Calculated properties

| formula | space group | theory | result |
|---|---|---|---|
| Sr2YInAg2Se6 | Cm, No. 8 | PBEsol | lowest zone-center optical phonon frequency (negative if imaginary) 25.42 1/cm |
| SrTlB2O6 | R-3 | r²SCAN | ρ_calc 5.217 g/cm^3; ⟨dNN⟩ 1.570 Å; a-axis lattice constant 5.065 Å; length of lattice vector c 17.61 Å; mean bond length between the Tl site and its 6 nearest neighbours 2.244 Å |
| Rh2ZnAl | P4/mmm, No. 123 | BEEF-vdW | density of states within about 0.2 eV of the Fermi energy 0.292 states/eV per atom; mean Fermi velocity ⟨vF⟩ 6.909 10⁵ m/s |
| CdHg3ZnTe5 | R3m | r²SCAN | atomic volume 34.0 Å^3/atom |